First-principles data

When Ge substituting for S (site 4 of 5) in ZnS (Cm) (1 in 20) is calculated with r2SCAN+D3(BJ)-ATM (remark: doubtful), the total magnetic moment per cell is 0.222 μ_B and the largest atomic spin magnetic moment is 0.053 μ_B.

When the (100) FeIrPt₆ surface (I4/mmm) (3.9 Å film) is calculated with DFT-PBEsol, the avg. NN distance r_NN is 2.597 Å, the extent of the slab's atomic coordinates along the surface normal is 2.044 Å and the shortest interatomic distance is 2.498 Å.

When USi (Pnma) is calculated with DFT (LDA), the calculated bandgap energy is 0.00 eV.

When ordered CdSe₀.₂Te₀.₈ (I4̄m2) is calculated with DFT-PBEsol, the lowest Γ-point phonon frequency excluding acoustic modes (imaginary reported as negative) is 32.25 cm-1.

When zircon-type HfSiO₄ is calculated with DFT-r2SCAN, the length of lattice vector a is 6.556 Å, the c lattice constant is 5.966 Å, the mass density is 7.010 g cm⁻³, the avg. NN distance r_NN is 1.704 Å and the shortest interatomic distance is 1.624 Å. In experiments on HfSiO4 (I41/amd), a = 6.572, c = 5.963 Å (hafnon (zircon type), synthetic) and the density is 6.97 g/cm³ (zircon type (hafnon), synthetic).

When the point defect Zn(Al) in TiRhCuAl (F4̄3m) (1 in 8) is calculated with DFT-r2SCAN, the DOS near E_F (about ±0.4 eV) is 0.671 states/eV per atom.

We ran DFT-HSE06 on Ca2MoO5 (I4mm) and found that its photon energy at which the absorption coefficient reaches 10 μm⁻¹ is 4.884 eV, its spectral reflectance at 589 nm is 10.38 %, its n(589 nm) is 1.951, its k (589 nm) is 0.000, its n(193 nm) is 2.852 and its k (193 nm) is 0.930.

When the point defect S(P) in MgNiP (P6₃/mmc) (1 in 8) is calculated with TPSS (remark: doubtful: it includes the strain energy of another functional's geometry), the substitutional energy is -0.34 eV.

We ran DFT-PBEsol on the point defect Hf(Zr) (site 3 of 3) in ZrNbCN (P3m1) (1 in 12) and found that its substitutional energy is -0.02 eV.

When the (010) Ca₂ZnNAs surface (P2₁/m) (7.6 Å film) is calculated with DFT-HSE06, the calculated minimum vertical band gap is 1.679 eV.

We ran DFT-PBEsol on the (100) Pt₄Pd₃ surface (Immm) (5.5 Å film) and found that its E_vac − E_F is 5.33 eV.

We ran BEEF-vdW on the (100) Hf₅CN₄ surface (C2/m) (18.5 Å film) (remark: doubtful: it includes the strain energy of another functional's geometry) and found that its E_surf is 2.56 J/m2.

We ran DFT (LDA) on the (112̄0) BaRhBiO₆ surface (P312) (8.1 Å film) (remark: doubtful: it includes the strain energy of another functional's geometry) and found that its E_surf is 0.88 J/m2.

When FePd4Co2Pt2 (C2/m) is calculated with MACE-MPA-0 (machine-learned potential), the bulk elastic modulus is 190 GPa.

We ran SG4 on ScRhCuAl (F4̄3m) (remark: doubtful: it includes the strain energy of another functional's geometry) and found that its formation enthalpy is -0.65 eV atom⁻¹.

When the point defect W(Mo) in ZnTeMoO₆ (P2₁2₁2) (1 in 4) is calculated with r2SCAN+D3(BJ), the length of lattice vector a is 5.022 Å, the b-axis length is 5.245 Å, the c lattice constant is 8.827 Å, the doped-site bond distance d_avg, averaged over the 4 nearest neighbours is 1.792 Å and the change in cell volume per atom is -0.056 %.